| crystal | symmetry | method | principal component of the electric field gradient at the arsenic nucleus [10²¹ V/m²] | field-gradient asymmetry (Vxx − Vyy)/Vzz at the As nucleus | nuclear quadrupole resonance frequency of arsenic-75 [MHz] | ⁷⁵As quadrupole coupling constant [MHz] |
|---|---|---|---|---|---|---|
| HoPtAs | P6_3/mmc | DFT (r2SCAN) | -10.00 | 0.00 | 37.6 | 75.2 |